Calculated properties

r2SCAN meta-GGA run on orthorhombic Ga3Sn (space group Cmcm) finished: field gradient Vzz (Sn) = 1.87 ×10²¹ V/m², field gradient's asymmetry (Sn) = 0.39
r2SCAN meta-GGA run on monoclinic Li2MoO3(TeO3) (space group P21/c) finished: field gradient Vzz (Mo) = 9.57 ×10²¹ V/m², field gradient's asymmetry (Mo) = 0.65, quadrupole coupling size (Mo) = 5.09 MHz, highest NQR line (Mo) = 1.43 MHz, field gradient Vzz (Te) = -49.6 ×10²¹ V/m², field gradient's asymmetry (Te) = 0.33
r2SCAN meta-GGA run on orthorhombic Rb2CoRh2S4 (space group Fmmm) finished: field gradient Vzz (Rb) = -2.61 ×10²¹ V/m², field gradient's asymmetry (Rb) = 0.41, quadrupole coupling size (Rb) = 8.41 MHz, highest NQR line (Rb) = 4.32 MHz, field gradient Vzz (Co) = 5.09 ×10²¹ V/m², field gradient's asymmetry (Co) = 0.21
r2SCAN+U run on Ba2Cu2NiF12 (space group P-1) finished: field gradient Vzz (Ba) = 4.84 ×10²¹ V/m², field gradient's asymmetry (Ba) = 0.10, quadrupole coupling size (Ba) = 27.6 MHz, highest NQR line (Ba) = 13.8 MHz, field gradient Vzz (Cu) = -4.19 ×10²¹ V/m², field gradient's asymmetry (Cu) = 0.10
r2SCAN+rVV10 run on Na2InAlS4 (space group I-4) finished: field gradient Vzz (In) = 5.43 ×10²¹ V/m², field gradient's asymmetry (In) = 0.00, quadrupole coupling size (In) = 101 MHz, highest NQR line (In) = 16.9 MHz, field gradient Vzz (Al) = 1.51 ×10²¹ V/m², field gradient's asymmetry (Al) = 0.00
r2SCAN meta-GGA run on CaMgPt4 (space group F-43m) finished: field gradient Vzz (Ca) = 0.00 ×10²¹ V/m², field gradient Vzz (Mg) = 0.00 ×10²¹ V/m²
r2SCAN+rVV10 run on tetragonal CPO2NF2 (space group I-4) finished: field gradient Vzz (C) = -3.88 ×10²¹ V/m², field gradient's asymmetry (C) = 0.21, field gradient Vzz (P) = -7.11 ×10²¹ V/m², field gradient's asymmetry (P) = 0.54, field gradient Vzz (N) = 6.16 ×10²¹ V/m², field gradient's asymmetry (N) = 0.31
r2SCAN meta-GGA run on rhombohedral V3Cr (space group R-3m) finished: field gradient Vzz (Cr) = -1.20 ×10²¹ V/m², field gradient's asymmetry (Cr) = 0.00, quadrupole coupling size (Cr) = 4.35 MHz, highest NQR line (Cr) = 2.18 MHz
r2SCAN meta-GGA run on tetragonal YPt2ZnAl (space group I-4m2) finished: field gradient Vzz (Y) = 8.93 ×10²¹ V/m², field gradient's asymmetry (Y) = 0.00, field gradient Vzz (Zn) = -0.99 ×10²¹ V/m², field gradient's asymmetry (Zn) = 0.00, quadrupole coupling size (Zn) = 2.93 MHz, highest NQR line (Zn) = 0.880 MHz
r2SCAN+U run on triclinic MgV4O10 (space group P-1) finished: field gradient Vzz (Mg) = 0.85 ×10²¹ V/m², field gradient's asymmetry (Mg) = 0.59, quadrupole coupling size (Mg) = 4.11 MHz, highest NQR line (Mg) = 1.16 MHz
r2SCAN+U run on PuBrCl2 (space group Cc) finished: field gradient Vzz (Br) = -10.5 ×10²¹ V/m², field gradient's asymmetry (Br) = 0.24, quadrupole coupling size (Br) = 78.4 MHz, highest NQR line (Br) = 39.6 MHz
r2SCAN meta-GGA run on rhombohedral Zr2GeSb (space group R-3m) finished: field gradient Vzz (Zr) = -0.09 ×10²¹ V/m², field gradient's asymmetry (Zr) = 0.00, quadrupole coupling size (Zr) = 0.369 MHz, highest NQR line (Zr) = 0.111 MHz, field gradient Vzz (Ge) = 0.29 ×10²¹ V/m², field gradient's asymmetry (Ge) = 0.00
r2SCAN+rVV10 run on rhombohedral SrBi2O4 (space group R-3m) finished: field gradient Vzz (Sr) = 6.33 ×10²¹ V/m², field gradient's asymmetry (Sr) = 0.00, quadrupole coupling size (Sr) = 46.7 MHz, highest NQR line (Sr) = 7.78 MHz, field gradient Vzz (Bi) = -85.7 ×10²¹ V/m², field gradient's asymmetry (Bi) = 0.00
r2SCAN meta-GGA run on tetragonal Y2AgZn4Ga3 (space group P-4m2) finished: field gradient Vzz (Y) = 3.91 ×10²¹ V/m², field gradient's asymmetry (Y) = 0.54, field gradient Vzz (Ag) = -3.21 ×10²¹ V/m², field gradient's asymmetry (Ag) = 0.00
r2SCAN+rVV10 run on rhombohedral K3CeY3Se8 (space group R-3m) finished: field gradient Vzz (K) = -1.34 ×10²¹ V/m², field gradient's asymmetry (K) = 0.33, quadrupole coupling size (K) = 1.95 MHz, highest NQR line (K) = 0.992 MHz, field gradient Vzz (Ce) = 5.45 ×10²¹ V/m², field gradient's asymmetry (Ce) = 0.00
r2SCAN meta-GGA run on hexagonal Mg3Rh2AuIn3 (space group P-62m) finished: field gradient Vzz (In) = -7.11 ×10²¹ V/m², field gradient's asymmetry (In) = 0.36, quadrupole coupling size (In) = 133 MHz, highest NQR line (In) = 21.9 MHz